Computed values

Q: What does PBEsol give for the band of the skeletal bend at CH bonded to two C and O (mixed with the rock of CH3 bonded to C; skeletal bend at Hf bonded to two Cl and three O; 2 modes per cell) at the reacting site after the step O-HfCl3* + iPrOH → O-HfCl2(OiPr)* + HCl (earlier: HfCl4 binds at O-H and loses Cl as HCl) on α-cristobalite SiO2(101) with 4.9 single silanols per nm² (1.6 nm² cell) (remark: not checked against measurements; another conformer than in r2SCAN+rVV10; the product may have lower forms; rough, from few k-points)?
A: The sum of the two in-plane components of the infrared intensity per cell is 18 km/mol.